Simulation summary

K2CuHCl6 (P21/c) was studied in r2SCAN+rVV10, where its electron effective mass along a direction 13° from the reciprocal axis c* equals 1.3 m0, its me* at 13° from a equals 2.2 m0 and its electron effective mass along the b axis equals 2.6 m0.

IrTi2 (I4/mmm, No. 139) was studied in r²SCAN, where its L* equals 82, its CIELAB a* equals -3, its CIE b* equals 3 and its chroma in the CIE L*a*b* colour space equals 5.

VAgTl2Br6 (P-1, No. 2) was studied in r2SCAN+U+rVV10, where its NN V–Br separation equals 2.54 Å, its NN Ag–Br separation equals 2.74 Å and its NN Tl–Br separation equals 3.32 Å.

Within r2SCAN shifted to the HSE06 gap, AgBO2 (I-42d, No. 122) is found to have a refractive index in the long-wavelength limit of 2.00, an ε_inf of 3.98, a real refractive index (589 nm) of 2.03, a Δn(λ → ∞) of 0.002, a birefringence (λ = 589 nm) of 0.002 and an Abbe value of 36.

Within r²SCAN, Pt3Mg2La3 (P63/mcm, No. 193) is found to have a mean atomic volume of 24 Å^3/atom.

WMoMn4 (F-43m) was studied in r²SCAN (remark: With all its spins parallel, the crystal lies 139 meV per spin above this order in r2SCAN, which is far less than in the model. So its spins don't follow the model, and none of these values can be relied on), where its mean local plus induced spin moment per Mn atom equals 2.73 μ_B.

CaC8O4F4·4H2O (P21/m, No. 11) was studied in r2SCAN+rVV10, where its Bader volume averaged over Ca sites equals 11.4 Å³, its Bader volume averaged over H sites equals 1.8 Å³, its Bader volume averaged over C sites equals 7.3 Å³, its Bader volume averaged over O sites equals 15.1 Å³ and its Bader volume averaged over F sites equals 15.2 Å³.

Within r²SCAN, Pd2Au5Zn5 (C2/m) is found to have an ε′(633 nm) of -17 and an imaginary permittivity ε″ at 633 nm of 7.3.

Within r²SCAN, ZnCu3Te4 (P-43m, No. 215) is found to have an asymmetry parameter of the electric field gradient at Te of 0.00.

Within r2SCAN shifted to the HSE06 gap, V2NbAg2S6 (P-1, No. 2) is found to have a calculated onset–gap separation (E_onset − E_gap) of 0.18 eV, a photon energy at which the direct absorption coefficient reaches 10 μm⁻¹ of 1.14 eV, a direct optical absorption coefficient α at λ = 589 nm of 29 per μm and an ideal solar conversion efficiency of a 0.5 micron thick PV cell without phonon-assisted absorption of 23.3 %.

AuRb5O2Se (P4/mmm, No. 123) was studied in r2SCAN+rVV10, where its formation enthalpy equals -1.2 eV atom⁻¹.

Within r2SCAN+U+rVV10, W2O2Te3Se4Cl8 (Cc) is found to have a Bader volume averaged over W sites of 11.3 Å³, a Bader volume averaged over O sites of 13.9 Å³, a Bader volume averaged over Te sites of 27.8 Å³, a Bader volume averaged over Se sites of 30.9 Å³ and a Bader volume averaged over Cl sites of 29.0 Å³.